At the r2SCAN level, Al5P3AsSb (R3m) (on the lattice of Ga5P3AsSb) (remark: without LO-TO splitting) shows a maximum zone-center phonon frequency (no LO-TO splitting) of 465 cm^-1.

At the PBEsol level, In<sub>2</sub>MgSe<sub>6</sub>Zn<sub>2</sub> (P1, No. 1) ((100) biaxial strain, ε<sub>∥</sub> = +2%, ε<sub>⊥</sub> = 0) (remark: without LO-TO splitting) shows a maximum zone-center phonon frequency (no LO-TO splitting) of 298 cm^-1.